Computed values

- pristine ruthenium (0001) substrate, I atom (bonded to 3 Ru of the surface; one of 2 alike) of reacted SiH2I2 (split into Si (on Ru), 2 × H (on Ru) and 2 × I (on Ru)), surface concentration Γ = 0.99 nm⁻²: r2SCAN ΔSCF on r2SCAN+rVV10 geometries (remark: not checked against measurements; other products may be lower) I 3d5/2 binding energy shift relative to I bonded to Si in gas-phase SiH2I2 (work function of the adsorbate-free surface added) -1.70 eV, initial-state component of the I 3d5/2 binding energy shift with respect to I bound to Si in gaseous SiH2I2, vacuum-referenced by adding the adsorbate-free surface's work function 1.34 eV, electronic relaxation part of the work-function-corrected iodine 3d5/2 XPS shift vs. I attached to Si in SiH2I2 vapour (Φ of the adsorbate-free surface added) -3.04 eV
- pristine molybdenum (110) substrate, I atom (bonded to Hf, and to Mo of the surface) of intact adsorbed HfI4, surface concentration Γ = 0.89 nm⁻²: r2SCAN ΔSCF on r2SCAN+rVV10 geometries (remark: not checked against measurements; partly dissociated, with a bond stretched by over 18%) I 3d5/2 binding energy shift relative to I bonded to Hf in gas-phase HfI4 (work function of the adsorbate-free surface added) -1.67 eV, initial-state component of the I 3d5/2 binding energy shift with respect to I bound to Hf in gaseous HfI4, vacuum-referenced by adding the adsorbate-free surface's work function 0.58 eV, electronic relaxation part of the work-function-corrected iodine 3d5/2 XPS shift vs. I attached to Hf in HfI4 vapour (Φ of the adsorbate-free surface added) -2.25 eV
- surface-hydroxylated (0001) α-Al2O3 (areal density of bridging OH = 15.3 nm⁻²), I atom (no bond to the surface; accepting 3 H bonds from O) of reacted HI (split into I (with no bond to the surface) and H (on O)), surface concentration Γ = 0.73 nm⁻²: r2SCAN ΔSCF on r2SCAN+rVV10 geometries (remark: not checked against measurements; other products may be lower) I 3d5/2 binding energy minus that of I bonded to H in gaseous HI -4.91 eV, initial-state contribution to the I 3d5/2 core-level shift relative to I bonded to H in gas-phase HI -3.21 eV, final-state effect on the I 3d5/2 core-electron binding energy shift from I bonded to H in gaseous HI -1.70 eV
- bare, unpassivated (110) RuAl, I atom (bonded to 2 Ru and Al of the surface) of reacted SiH2I2 (split into SiH (on Ru), H (on Ru), I (on Ru) and I (on Al and Ru)), surface concentration Γ = 1.00 nm⁻²: r2SCAN ΔSCF on r2SCAN+rVV10 geometries (remark: not checked against measurements; other products may be lower) I 3d5/2 binding energy shift relative to I bonded to Si in gas-phase SiH2I2 (work function of the adsorbate-free surface added) -2.38 eV, initial-state component of the I 3d5/2 binding energy shift with respect to I bound to Si in gaseous SiH2I2, vacuum-referenced by adding the adsorbate-free surface's work function 0.59 eV, electronic relaxation part of the work-function-corrected iodine 3d5/2 XPS shift vs. I attached to Si in SiH2I2 vapour (Φ of the adsorbate-free surface added) -2.97 eV
- pristine iridium (111) substrate, I atom (bonded to Hf, and to Ir of the surface; one of 3 alike) of intact adsorbed HfI4, surface concentration Γ = 0.98 nm⁻²: PBEsol ΔSCF on r2SCAN+rVV10 geometries (remark: not checked against measurements; partly dissociated, with a bond stretched by over 18%; at best metastable, as a reacted form is lower) I 3d5/2 binding energy shift relative to I bonded to Hf in gas-phase HfI4 (work function of the adsorbate-free surface added) -1.07 eV
- Si(100)-(2×1), with one Cl on each dimer atom, I atom (bonded to Si of the surface) of reacted HfI4 (split into ClHfI3 (with Cl from the slab, with no bond to the surface) and I (on Si)), coverage 0.85 per nm²: HSE06 ΔSCF on r2SCAN+rVV10 geometries (remark: not checked against measurements; other products may be lower) I 3d5/2 binding energy minus that of I bonded to Hf in gaseous HfI4 -1.29 eV
- OH-terminated amorphous SiO2 (4.1 OH nm⁻²), I atom (bonded to Hf; I-Hf 2.69 Å; one of 2 alike) of intact adsorbed HfI4, surface concentration Γ = 0.69 nm⁻²: HSE06 ΔSCF on r2SCAN+rVV10 geometries (remark: not checked against measurements; one small patch, and a learned potential made the glass; the surface is metastable, as it has a lower form) I 3d5/2 binding energy minus that of I bonded to Hf in gaseous HfI4 -1.59 eV
- hydroxylated m-HfO2(-111) with terminal and bridging OH coverages of 2.3 and 2.3 nm⁻², I atom (bonded to Hf) of intact adsorbed HfI4, surface concentration Γ = 0.76 nm⁻²: r2SCAN ΔSCF on r2SCAN+rVV10 geometries (remark: not checked against measurements; at best metastable, as a reacted form is lower; a bond of the surface opens) I 3d5/2 binding energy minus that of I bonded to Hf in gaseous HfI4 -1.53 eV, initial-state contribution to the I 3d5/2 core-level shift relative to I bonded to Hf in gas-phase HfI4 -0.63 eV, final-state effect on the I 3d5/2 core-electron binding energy shift from I bonded to Hf in gaseous HfI4 -0.90 eV
- pristine tungsten (110) substrate, I atom (bonded to 3 W of the surface; one of 2 alike) of reacted SiH2I2 (split into SiH2 (on W) and 2 × I (on W)), surface concentration Γ = 0.88 nm⁻²: r2SCAN ΔSCF on r2SCAN+rVV10 geometries (remark: not checked against measurements; other products may be lower) I 3d5/2 binding energy shift relative to I bonded to Si in gas-phase SiH2I2 (work function of the adsorbate-free surface added) -1.38 eV, initial-state component of the I 3d5/2 binding energy shift with respect to I bound to Si in gaseous SiH2I2, vacuum-referenced by adding the adsorbate-free surface's work function 1.62 eV, electronic relaxation part of the work-function-corrected iodine 3d5/2 XPS shift vs. I attached to Si in SiH2I2 vapour (Φ of the adsorbate-free surface added) -3.00 eV
- pristine copper (111) substrate, I atom (bonded to 4 F, and to Cu of the surface) of intact adsorbed IF5, surface concentration Γ = 1.14 nm⁻²: PBEsol ΔSCF on r2SCAN+rVV10 geometries (remark: not checked against measurements; partly dissociated, with a bond stretched by over 18%) ΔEB(I 3d5/2) relative to I bound to 5 F in IF5(g), with the adsorbate-free work function φ added to the Fermi-referenced EB -5.75 eV
- bare, unpassivated (110) NiAl, I atom (bonded to Ti, and to Al of the surface; one of 2 alike) of intact adsorbed TiI4, surface concentration Γ = 1.08 nm⁻²: r2SCAN ΔSCF on r2SCAN+rVV10 geometries (remark: not checked against measurements; at best metastable, as a reacted form is lower) core-level I 3d5/2 binding-energy shift (relative to I bonded to Ti in gaseous titanium tetraiodide, after adding the adsorbate-free surface's work function) -1.90 eV, initial-state part of the I 3d5/2 shift (relative to I bonded to Ti in gaseous titanium tetraiodide, after adding the adsorbate-free surface's work function) 0.19 eV, final-state (screening) part of the I 3d5/2 shift (relative to I bonded to Ti in gaseous titanium tetraiodide, after adding the adsorbate-free surface's work function) -2.09 eV
- TaN(100) (cubic, clean, distorted), I atom (bonded to Ta of the surface) of reacted SiH2I2 (split into H2ISi (on Ta) and I (on Ta)), surface concentration Γ = 0.65 nm⁻²: RPBE ΔSCF on r2SCAN+rVV10 geometries (remark: not checked against measurements; the thin slab distorts; the surface is metastable, as it has a lower form; the slab is probably too thin, so it may be 0.4 eV off; other products may be lower) I 3d5/2 binding energy shift relative to I bonded to Si in gas-phase SiH2I2 (work function of the adsorbate-free surface added) -3.84 eV